Calculations on Ga2BAs3 in Imm2, orthorhombic with DFT-PBE yield a lattice parameter a of 3.821 Å, a b of 11.52 Å, a unit cell dimension c of 5.513 Å, a density of 5.133 g/cm^3, a mean nearest-neighbour distance of 2.236 Å and a shortest interatomic distance d_min of 2.094 Å. With DFT-r2SCAN, we obtain for the (010) face of Ni3Te2 in P21/m, monoclinic (3.8 Å thick) (remark: doubtful: the reference from which the result counts may be unsound) a work function of 4.79 eV. With DFT-PBEsol, we obtain for the neutral V_N defect (site 2 of 6) in GaAl2N3 in Cm, monoclinic (supercell size: 36 atoms) an average nearest-neighbor outward relaxation at the defect site of -0.014 Å and a maximum displacement of a host atom from its unrelaxed position of 0.066 Å. Calculations on the Nb_Zr defect in HfSnZr2O6S2 in Fmm2, orthorhombic (sublattice concentration 1/4) with DFT-PBEsol yield a lattice parameter a of 7.222 Å, a b of 7.530 Å, a unit cell dimension c of 12.55 Å, an average distance from the impurity site to the 4 nearest atoms of 1.928 Å and a ΔV_atom/V_atom of -1.620 %. With DFT-PBE, we obtain for the (110) face of MgZnHF3 in Cmcm, orthorhombic (4.5 Å thick) (remark: doubtful: it includes the strain energy of another functional's geometry) a surface energy σ of 0.54 J/m². Calculations on the (001) face of Ag2Ni3Sn2 in C2/m, monoclinic (5.0 Å thick) with MACE-MPA-0 (machine-learned potential) yield a surface energy σ of 1.00 J/m². Calculations on B2 LiAg with revPBE yield an electronic DOS in a window of about ±0.4 eV centered on the Fermi energy of 0.268 states/eV per atom. With DFT-r2SCAN, we obtain for Sc5InN6 in C2/m, monoclinic an average volume per atom of 11.7 Å³ per atom. Calculations on the neutral As_Zn defect in RbZn4As3 in P4/mmm, tetragonal (supercell size: 32 atoms) with DFT-r2SCAN yield an average nearest-neighbor outward relaxation at the defect site of 0.064 Å and a maximum displacement of a host atom from its unrelaxed position of 0.190 Å. Calculations on GeSi11 in P1, triclinic with DFT-PBEsol yield a calculated band gap Eg of 0.45 eV. Calculations on a two-dimensional structure of ordered Mo0.5W0.5S2 in Cm, monoclinic (1 ML) with DFT (LDA) (remark: doubtful) yield a me* of 0.44 m_0. Calculations on the (11-20) face of Ga2NP in R3m, rhombohedral (5.3 Å thick) with MS2 yield an electron affinity χ of 4.43 eV. Calculations on the neutral H_i defect in TaMoC2 in P-6m2, hexagonal (supercell size: 36 atoms) with DFT-PBE yield an electronic DOS in a window of about ±0.4 eV centered on the Fermi energy of 0.460 states/eV per atom. With DFT-r2SCAN, we obtain for the (100) face of LaPd2Ge2 in I4/mmm, tetragonal (8.7 Å thick) an electronic DOS in a window of about ±0.2 eV centered on the Fermi energy of 0.582 states/eV per atom. With DFT-HSE06, we obtain for a neutral As vacancy in zinc-blende AlAs in F-43m (54-atom cell) a calculated widest gap in the density of states around EF of 0.983 eV, a calculated gap between the highest occupied and lowest unoccupied levels of 0.000 eV, a net spin magnetisation per cell of 1 Bohr magnetons and a largest on-site spin moment of 0.050 Bohr magnetons. Experiment gives undoped AlAs (F-43m) a band gap of 2.16 eV (298 K). With PET-OMat-S (machine-learned potential), we obtain for W2Nb2Se3STe4 in P3m1, trigonal (remark: doubtful: it includes the strain energy of another functional's geometry) an energy relative to the composition-weighted average of WNbS2Te2 and WNbSe2Te2 in their P3m1 forms of 6.405 meV per atom.